First-principles data

- GaInAuCa (Cmc21, orthorhombic): r²SCAN V/N 21.7 Å3/atom
- ordered Mg0.75Zn0.25Ga (Immm, orthorhombic): r²SCAN lattice parameter along the a axis 3.097 Å, lattice parameter b 5.520 Å, cell parameter along the c axis 17.38 Å, crystal density 4.665 g/cm3, mean nearest-neighbour (NN) spacing 2.673 Å, min. internuclear distance 2.553 Å
- In2RhLa (001) (Cmcm, orthorhombic), slab thickness = 15.8 Å: HISS work function Φ 4.05 eV
- WMnNi2 (I4/mmm), (100) surface, 7.1 Å film: HSE06 density of electronic states g(E) within roughly 0.2 eV on either side of the Fermi level 0.355 states/eV per atom, spin polarization near the Fermi level -35.65 %, maximum spin magnetic moment on a single atom 4.358 Bohr magnetons
- BiSnLa6 (P4/mmm, tetragonal), neutral Sn_Bi defect, 32-atom supercell, referenced to the pure elements: MACE-MPA-0 (machine-learned potential) E_f 0.10 eV
- Sc5As4Se (Immm, orthorhombic), neutral V_Sc defect (site 2 of 3), 30-atom host supercell: GGA-PBEsol density of electronic states g(E) within roughly 0.4 eV on either side of the Fermi level 0.213 states/eV per atom
- Ni2La2O5 (P42/m, tetragonal): r2SCAN0 V/N 13.0 Å3/atom
- PdPtFe2Si2 (P4mm, tetragonal), Cr_Fe defect, on 1 of 8 sublattice sites: rMS-RPBEl density of electronic states g(E) within roughly 0.4 eV on either side of the Fermi level 0.524 states/eV per atom, spin polarization near the Fermi level -54.59 %, net μ_spin per cell 16.79 Bohr magnetons, maximum spin magnetic moment on a single atom 2.588 Bohr magnetons
- Pd4Ru4SbAs3 (P-43m, cubic): r2SCAN+SOC V/N 16.5 Å3/atom
- ordered Hf0.5Ti0.5Zn (Fm-3m, cubic), neutral V_Zn defect, 32-atom supercell, referenced to the pure elements: r²SCAN E_f 1.97 eV
- PtHf4S10 (C2/m, monoclinic), 2D slab, 1 ML: r2SCAN+D3(BJ) E_vac − E_CBM 5.05 eV
- BiSrLi (100) (Pnma, orthorhombic), slab thickness = 4.0 Å: WC ionisation energy 2.79 eV